First-principles data

## HfMnNi2Be2 (space group Cmmm)
DFT-r2SCAN results
magnetization M: 0.51 μB per atom

## Tl4PbO3 (space group R3m)
DFT-r2SCAN results
magnetization M: 0.00 μB per atom

## TbAs (space group Fm-3m)
r2SCAN+rVV10 results
remark: 4f moments left out
magnetization M: 0.00 μB per atom

## Lu2Y2Pu (space group R-3m)
DFT-PBE results
magnetization M: 0.00 μB per atom